Q: What does LDA give for neutral Vac_In in trigonal ordered In0.25Ga0.75Se (P3m1, No. 156) (32-atom supercell) (remark: doubtful: the moment doesn't fit the electron count, so bands are partly filled on this k-mesh)?
A: The total spin magnetic moment of the cell is 0.559 μ_B and the largest on-site spin moment is 0.112 μ_B.

Q: What does HSE06@PBE give for monoclinic ordered Al1.5In0.5O3 (Pc, No. 7)?
A: The theoretical band-gap energy is 5.24 eV.

Task: estimate the SevenNet-l3i5 (machine-learned potential) result for Si_As in B1 aluminum arsenide (substituted fraction x = 1/27).
Answer: substitutional energy 1.23 eV

Q: What does PBE give for MgZnSe2 (P-4m2)?
A: The max. Γ phonon freq. (computed cell) is 294.1 cm^-1 and the mixing enthalpy with respect to F-43m ZnSe and F-43m MgSe is 13.15 meV/atom.

Task: estimate the PBE result for the (110) surface of TiVGe2Si2 (F222) (8.4 Å film).
Answer: mean nearest-neighbour distance 2.507 Å, slab thickness d between the centres of the outermost atoms 7.644 Å and separation of the closest pair of atoms 2.418 Å

Q: What does PBEsol give for P_N (site 2 of 3) in orthorhombic ordered Hf0.25Ti0.75N (Pmmm, No. 47) (x_P = 12.5%)?
A: The unit-cell parameter a is 3.073 Å, the unit cell dimension b is 4.453 Å, the lattice parameter c is 6.227 Å, the mean dopant-site bond length (CN = 6) is 2.370 Å and the volume change per atom is 7.652 %.

Task: estimate the PET-OMat-S (machine-learned potential) result for Sn3GeSe4 (R3m).
Answer: ΔEf -0.38 eV atom⁻¹

Task: estimate the HSE06@PBE result for the (10-10) facet of wurtzite zinc(II) selenide (P6_3mc, No. 186) (3.4-Å-thick slab).
Answer: theoretical band-gap energy 3.30 eV
In the lab, bulk ZnSe (wurtzite, P63mc) shows a band gap of 2.83 eV (300 K, direct).

Task: estimate the PBE result for the (010) facet of orthorhombic SrGa2In2 (Imm2, No. 44) (9.8-Å-thick slab).
Answer: surface formation energy 0.47 J/m^2

Task: estimate the rev-vdW-DF2 result for monoclinic ordered Sn0.125Ge0.875Se0.625S0.375 (Pm, No. 6).
Answer: ΔEf -0.33 eV atom⁻¹

Q: What does HSEsol give for trigonal InAl2NP2 (P3m1, No. 156)?
A: The theoretical band-gap energy is 0.00 eV.

Q: What does PBE give for neutral Hf_i in t-hafnium dioxide (oxygen-rich, 24 atoms/cell) (remark: doubtful: it includes the strain energy of another functional's geometry)?
A: The E_f is 15.51 eV.

Q: What does AM05 give for a (111)-oriented film of Ni3Fe (t ≈ 8 Å, outermost Ni atoms replaced with Pt)?
A: The density of states N(E) averaged over approximately EF ± 0.2 eV is 0.811 states/eV per atom and the largest on-site spin moment is 2.950 μ_B.

Task: estimate the vdW-DF result for the (110) surface of chalcopyrite AgGaS2 (I-42d) (4.1 Å film).
Answer: theoretical band-gap energy 2.60 eV
When bulk AgGaS2 (I-42d) is measured, the band gap is 2.7 eV (300 K, thermal gap).

Task: estimate the PBEsol result for orthorhombic Li7Pb2 (Cmmm, No. 65).
Answer: density of states N(E) averaged over approximately EF ± 0.4 eV 0.196 states/eV per atom

Task: estimate the PBEsol result for Cu_Cd (site 2 of 2) in monoclinic ordered Mg0.25Cd0.5Hg0.25Te (Cm, No. 8) (x_Cu = 12.5%).
Answer: theoretical widest band gap in the vicinity of the Fermi level 0.493 eV and theoretical occupied-unoccupied gap 0.000 eV

Task: estimate the PBEsol result for Sn_Ga (6-fold site) in monoclinic GaAlO3 (Cm, No. 8) (x_Sn = 16.7%).
Answer: unit-cell parameter a 12.24 Å, unit cell dimension b 3.025 Å, lattice parameter c 5.785 Å, mean dopant-site bond length (CN = 6) 2.152 Å and volume change per atom 4.029 %

Task: estimate the HSE06@PBE result for the (11-20) facet of rhombohedral potassium bismuth sulfide (KBiS2) (R-3m, No. 166) (6.2-Å-thick slab).
Answer: E_vac − E_VBM 4.62 eV

Q: What does MACE-MPA-0 (machine-learned potential) give for hexagonal MnPdSi (P-62m, No. 189)?
A: The bulk elastic modulus is 132 GPa.

Task: estimate the rVV10 result for a freestanding sheet of monoclinic YVS6 (Pm, No. 6) (thickness of 2 layers).
Answer: density of states N(E) averaged over approximately EF ± 0.2 eV 0.312 states/eV per atom

Q: What does PBE give for tetragonal TiNiSi2 (P4/mmm, No. 123)?
A: The density of states N(E) averaged over approximately EF ± 0.4 eV is 0.507 states/eV per atom.

Task: estimate the r2SCAN result for the (11-20) facet of rhombohedral ordered Hg0.5Zn0.5Se (R3m, No. 160) (6.2-Å-thick slab).
Answer: surface formation energy 0.28 J/m^2

Q: What does PBE give for monoclinic ordered Ge0.5Sn0.5Si2N4 (Pm, No. 6)?
A: The mixing enthalpy with respect to Pm GeSi5N8 and Pm GeSn5N8 is 69.14 meV/atom.

Task: estimate the RPBE+D3 result for the (11-20) facet of CuPt-ordered Al0.5Ga0.5As (R3m, No. 160) (10.0-Å-thick slab).
Answer: E_vac − E_VBM 4.95 eV

Q: What does PBE give for monoclinic FeNi2C (Cc, No. 9) (remark: doubtful: it includes the strain energy of another functional's geometry)?
A: The ΔEf is 0.09 eV atom⁻¹.

Q: What does PBE give for cubic Sn3PbSe4 (Pm-3m, No. 221)?
A: The max. Γ phonon freq. (computed cell) is 94.21 cm^-1 and the mixing enthalpy with respect to Fm-3m SnSe and Fm-3m PbSe is 4.040 meV/atom.

Q: What does PBEsol give for triclinic ordered Ba0.25Sr0.75SnO2 (P1, No. 1)?
A: The mean atomic volume is 17.6 Å3/atom.

Q: What does PBEsol give for the (11-20) facet of delafossite PdCoO2 (R-3m, No. 166) (4.2-Å-thick slab)?
A: The density of states N(E) averaged over approximately EF ± 0.2 eV is 0.823 states/eV per atom, the spin polarisation in the vicinity of the Fermi level is -32.65 % and the largest on-site spin moment is 1.530 μ_B.

Task: estimate the LDA result for ScInGaN3 (Cm).
Answer: theoretical band-gap energy 1.53 eV

Task: estimate the SevenNet-l3i5+D3(BJ) (machine-learned potential) result for rhombohedral AlInO3 (R32, No. 155).
Answer: modulus of rigidity (Hill average) 87.49 GPa, VRH Young's modulus 228.6 GPa, single-crystal elastic constant C11 347.0 GPa, single-crystal elastic constant C12 172.0 GPa, single-crystal elastic constant C13 118.6 GPa and single-crystal elastic constant C33 282.8 GPa

Q: What does PBEsol+D3 give for the (010) facet of orthorhombic Hg2ZnTe3 (Imm2, No. 44) (20.6-Å-thick slab)?
A: The electron affinity χ is 4.40 eV.

Task: estimate the PBEsol result for orthorhombic Zn2NCl (Pna2_1, No. 33).
Answer: mean atomic volume 16.2 Å3/atom